DFT results

## Si/Si0.84375Ge0.09375Sn0.0625 on Si(001)
HSE06 + spin-orbit coupling results
conduction band offset of Si₀.₈₄₃₇₅Ge₀.₀₉₃₇₅Sn₀.₀₆₂₅ with respect to Si: 0.009 eV
valence band offset of Si with respect to Si₀.₈₄₃₇₅Ge₀.₀₉₃₇₅Sn₀.₀₆₂₅: -0.339 eV
theoretical band gap of Si: 1.123 eV
theoretical band gap of Si₀.₈₄₃₇₅Ge₀.₀₉₃₇₅Sn₀.₀₆₂₅: 0.793 eV

## P63/mmc Hf(0001) on R-3c LaAlO3(0001)
r²SCAN+rVV10 results
shortest nearest-neighbor distance across the interface: 2.15 Å
interface dipole potential step ΔV: 1.71 eV

## Ba₃GeO(010)/rhombohedral LaAlO₃(011̄2) junction
r²SCAN+rVV10 results
shortest nearest-neighbor distance across the interface: 1.82 Å

## As₂Te₃(001) covered by Ti₅Si₃(101̄0)
r²SCAN+rVV10 with HSE06 band edges results
remark: this method failed a lab check: a barrier's change between two metals on one substrate
E_c − E_F at the interface: 0.04 eV
E_F − E_v at the interface: 0.62 eV

## Si channel with a B₀.₆Ba₀.₄O₁.₁₁N₀.₁₂ dielectric
r2SCAN meta-GGA results
remark: a learned potential made the glass; this method failed its lab check
gate insulator density ρ_ins: 3.547 g/cm³
electronic dielectric constant of the gate insulator: 2.605

## CuBSe₂ [I4̄2d]
r2SCAN meta-GGA results
remark: a coarse k-mesh leaves it low
electronic permittivity ε_el: 8.5

## WRh₃–6H-SiC(0001̄) interface
r2SCAN meta-GGA results
interface energy: 0.28 J/m^2

## Al(100)/ML Bi₂Te₃ junction
r²SCAN+rVV10 results
unrelaxed work of separation W_sep: 0.471 J/m^2
interfacial spacing: 2.869 Å
WF of the contact: 4.378 eV
vacuum level shift on adding the 2D layer: 0.027 eV

## Gd₂O₃(110) covered by Li₂Te(110)
r²SCAN+rVV10 with HSE06 band edges results
remark: 4f levels left out
valence band offset of Li₂Te with respect to Gd₂O₃: 2.42 eV
conduction band offset of Li₂Te with respect to Gd₂O₃: -0.05 eV

## TiN(001) on Ti-ended Ti2AlC(0001) (211 MAX structure)
r²SCAN+rVV10 results
work of separation: 2.94 J/m^2
metal–substrate work of adhesion W_a (not exceeding 2σ_metal): 2.94 J/m^2
Young's contact angle: 50 deg
interfacial separation: 2.11 Å

## MoSi₂(110)/BaCu₂S₂(001) junction
r²SCAN+rVV10 results
remark: this method failed a lab check: work of separation
work of separation: 2.12 J/m^2

## Be–Cd₂SeTe(001) interface
r²SCAN with HSE06 band edges results
remark: this method failed a lab check: a barrier's change between two contacts on one III–V crystal; this method failed a lab check: a barrier's change between two nitrides or other such compounds on Si or Ge
E_c − E_F at the interface: -0.05 eV
E_F − E_v at the interface: 1.14 eV